Simulation summary

| crystal | symmetry | theory | result |
|---|---|---|---|
| cubic Ru<sub>2</sub>CrGe | Fm-3m | r2SCAN | average phonon frequency ⟨ω⟩ 209 cm⁻¹; Θ<sub>D</sub> from the first moment of the phonon DOS 401 K; largest frequency gap in the phonon band structure 0 cm⁻¹; zero-point energy 38.9 meV atom⁻¹; constant-volume specific heat (Cv, 298 K) 0.279 J/g·K |
| artroeite (PbAl(OH)<sub>2</sub>F<sub>3</sub>) | - | r2SCAN+rVV10 | Pb-projected mean phonon frequency 79 cm⁻¹; Al-projected mean phonon frequency 443 cm⁻¹; O-projected mean phonon frequency 478 cm⁻¹; H-projected mean phonon frequency 1702 cm⁻¹; F-projected mean phonon frequency 291 cm⁻¹ |
| orthorhombic Sr<sub>2</sub>Rh<sub>5</sub>B<sub>4</sub> | Fmmm | r2SCAN | Sr-projected mean phonon frequency 130 cm⁻¹; Rh-projected mean phonon frequency 177 cm⁻¹; B-projected mean phonon frequency 465 cm⁻¹ |
| Ba2Cu2GaF12 | P-1 | r2SCAN | Ba-projected mean phonon frequency 88 cm⁻¹; Cu-projected mean phonon frequency 251 cm⁻¹; Ga-projected mean phonon frequency 252 cm⁻¹; F-projected mean phonon frequency 285 cm⁻¹ |